First-principles data

Compound & Space group & System & Theory & Remark & Intragrain lattice thermal conductivity along a for a grain size of 100 nm [W m-1 K-1] & Lattice thermal conductivity along the b axis within a single 100 nm grain [W m-1 K-1] & c-axis κph within one 100 nm crystallite [W m-1 K-1] \\
\hline
CuMn3Sn2S8 & R3m & at 300 K & DFT (r2SCAN) & metallic, and in good metals electrons carry most of the heat; the lattice part leaves out scattering by electrons, so may be too high & 2.0 & 2.0 & 2.2 \\
KCu(CO3)F & Pmc21 & at 300 K & DFT (r2SCAN) & - & 2.1 & 0.98 & 1.5 \\